DFT results

α-quartz SiO$_{2}$, Cu–Hf defect pair (Cu$_{\mathrm{i}}$–Hf$_{\mathrm{Si}}$), charge 0, spin 1/2, about C1 symmetry, nucleus: O with 1 Si at 1.59 Å and 1 Hf at 1.98 Å, 2.56 Å from the atom with the most spin by r2SCAN on HSE06 geometries (remark: this charge is never the stable one) -> C$_{Q}$(¹⁷O) -2.48 MHz, integrated spin magnetization in the atom's Voronoi volume 0.107 electrons